Formula	Space group	Theory	Remark	Formation energy per atom [eV atom⁻¹]
Ta₂Mg₄O₉	P3c1	MACE-MPA-0 (machine-learned potential)	-	-2.97
Pd₃SrB	Imma	DFT-r2SCAN	-	-0.50
GaCsTe₂	Ama2	DFT (LDA)	doubtful: it includes the strain energy of another functional's geometry	-0.64
CdIr₂Sc	Fm3̄m	DFT-HSE06	-	-0.53
Au₂Mg₂Ba	I4/mmm	DFT (LDA)	-	-0.61
YSeH	P6̄m2	BEEF-vdW	-	-1.43
Ti₂NbSiC₄	P3m1	DFT-PBEsol	-	-0.06
ordered LuTa₀.₅Nb₀.₅O₄	P1̄	MACE-MPA-0 (machine-learned potential)	-	-3.38